Compound & Symmetry & Case & Method & Remark & Result \\
\hline
wurtzite gallium nitride & #186 & Sb-for-Ga substitution (Sb_{Ga}), charge state 0, defect concentration 1×10²⁰ cm⁻³, orientational average & r2SCAN + T-matrix and Boltzmann transport & this method missed its lab check & phonon heat conductivity at a temperature of 200 K 121 W m-1 K-1; phonon heat conductivity at a temperature of 400 K 71.1 W m-1 K-1; phonon heat conductivity at a temperature of 600 K 53.6 W m-1 K-1 \\
amorphous In-Ga-Zn oxide (In:Ga:Zn = 1:3:6) & - & O atom (bonded to 2 Ga and 2 Zn; to 2 Ga and 1 Zn without the defect; 2.56 Å from the defect) at an O vacancy (charge +2; the missing O was bonded to 2 Ga and 1 Zn; nearest metals Ga at 1.8 Å, Zn at 2.0 Å, Ga at 2.7 Å, Zn at 3.0 Å and Zn at 3.5 Å) & r2SCAN meta-GGA & such values missed their lab check; a learned potential made the glass; includes a lasting rearrangement of the glass & ¹⁷O quadrupolar coupling constant C_Q -3.19 MHz; EFG tensor asymmetry 0.82 \\
a-SiO₂ with an OH site density of 4.1 sites/nm² & - & reaction O-H* + Ru(PhEt)(Et-chd) → O-Ru(PhEt)(Et-chd·H)* (Ru(PhEt)(Et-chd) = (1-ethyl-1,4-cyclohexadiene)(ethylbenzene)ruthenium) at a full inhibitor layer of acetic acid (bound by AcOH + OH* → C2H3O2* + H2O; 3.4 per nm²), less one molecule per cell,, surface cell area 1.45 nm² & rev-vdW-DF2//r2SCAN+rVV10 & not checked against measurements; a spectator ligand has slipped on or left its metal; an unconfirmed saddle; one patch of a glass that a learned potential made; the slab has a lower form & saddle-point energy relative to the isolated reactants 0.94 eV; ΔETS = ETS(with inhibitor) − ETS(without inhibitor), best site on each surface 1.58 eV \\
Mn5/W(110) & - & best structure from the search, no reaction with the substrate & DFT (PBEsol) & the same calculation in r2SCAN+rVV10 missed its lab check & cluster binding energy per atom vs. separated adatoms on the surface (positive = bound) 0.34 eV; ΔE for detaching one adatom to infinite separation on the surface 0.64 eV; mean adsorption energy per atom relative to free atoms (positive = exothermic) 4.25 eV; energy to split into supported clusters of 3 and 2 atoms 0.64 eV \\